Calculated properties

With r2SCAN0, we obtain for barium cadmium hafnium oxide (BaCdHf7O16) in R3 a calculated band gap of 5.96 eV. Calculations on radium tantalum sulfide (RaTaS3) in P6_3/mmc with r2SCAN+rVV10 yield a bulk modulus B of 56 GPa. With an optimally tuned hybrid with spin-orbit coupling, we obtain for lanthanum bismuth oxide (La3BiO6) in R-3 a calculated band gap of 4.00 eV. With r2SCAN meta-GGA, we obtain for Cu2CdGeS4 in I-42m a bulk modulus B of 77 GPa. Calculations on silicon monotelluride(11-20) surface in R3m with r2SCAN+rVV10 yield a specific surface energy of 0.47 J/m2. Calculations on hydrogen at an interstitial site in NaCl-type strontium oxide with derived from HSE06, and from the study of a defect (r2SCAN, against HSE06's band edges) yield an E_form(H⁺) at the H donor level of 2.10 eV. Calculations on Fe2Pb3Te2O12(010) surface in Cc with r2SCAN meta-GGA yield a specific surface energy of 0.60 J/m2. Calculations on 1T-chromium diselenide with rev-vdW-DF2 yield a cell volume per atom of 19.9 Å³ per atom. Calculations on calcium nickel oxide (Ca2Ni3O8) in C2/m with r2SCAN+rVV10 yield a bulk modulus B of 151 GPa. Calculations on Mo3N2 in R-3m with r2SCAN meta-GGA yield a cell volume per atom of 11.2 Å³ per atom. Calculations on the (011) surface of Li4Tb3Sn4 intermetallic in Immm with r2SCAN meta-GGA yield a r2SCAN-calculated energy of nondissociative adsorption of NH3 of -1.10 eV. With r2SCAN meta-GGA, we obtain for the (110) surface of platinum silicide (Pt3Si4) in C2/m a vacuum work function of 4.90 eV. Calculations on scandium vanadium oxide (ScV3O9) in C2/c with r2SCAN+rVV10 yield a bulk modulus B of 33 GPa. With r2SCAN meta-GGA, we obtain for CaCu5-type lanthanum pentanickel a total magnetic moment per atom of 0.30 μB per atom. Calculations on Er4ZnIn3 intermetallic in P4/mmm with r2SCAN+rVV10 yield a mass density of 9.32 g/cc, a formation energy with respect to competing phases of 6 meV per atom and a total DOS at the Fermi energy of 0.49 per eV per atom. With r2SCAN meta-GGA, we obtain for the (110) surface of Y2Ti3O8Cl2 in Pbcn a VBM depth below vacuum of 7.10 eV. With r2SCAN meta-GGA, we obtain for Mg3Ir4Sn intermetallic in I4/mmm (elements: metals) a lowest antisite pair formation energy of 0.06 eV. Calculations on Cd2Ge2AsP3(201) surface in C2 with r2SCAN meta-GGA yield a r2SCAN-calculated energy of nondissociative adsorption of CH4 of -0.14 eV. With HSE06+D3, we obtain for PbZnC8O8N12H20Cl4 in P-1 a total magnetic moment per atom of 0.00 μB per atom. Calculations on CdHg2Te2Se(100) surface in Cmc2_1 with HSE06, as a correction to r2SCAN+rVV10 yield a HSE06 E_vac − E_VBM at the most stable surface of 5.42 eV and a HSE06 electron affinity of 4.85 eV. In the lab, La2Ti2O7 (monoclinic perovskite, P21) shows a band gap of 3.8 eV. With HSE06 hybrid DFT, we obtain for lanthanum dititanate in Cmc2_1 a calculated band gap of 4.44 eV. Calculations on barium hafnium oxide (Ba3Hf2O7) in I4/mmm with r2SCAN meta-GGA yield an elongation of the equilibrium crystal shape of 1, a flatness of the minimum-surface-energy crystal shape of 1.79, a percentage area of the main crystallographic form in the equilibrium habit of 47 %, a mean surface energy of the equilibrium morphology of 0.89 J/m2, a 5 nm particle formation energy of -3.397 eV atom⁻¹ and a degree of sphericity of the equilibrium crystal habit of 0.847. Calculations on the (112) surface of DyRhGa5 intermetallic in P4/mmm with RPBE yield a hydrogen adsorption energy calculated with the RPBE functional of -0.12 eV, a *OH adsorption energy ΔE from RPBE of -0.76 eV and an energy of adsorption of H minus that of OH using the Hammer–Hansen–Nørskov revised PBE (RPBE) functional of 0.64 eV. With r2SCAN+rVV10, we obtain for MgCuAl3 intermetallic in Pnma a mass density of 3.36 g/cc, a formation energy with respect to competing phases of 42 meV per atom, a crystal binding energy relative to isolated atoms of 3.54 eV atom⁻¹ and a total DOS at the Fermi energy of 0.26 per eV per atom.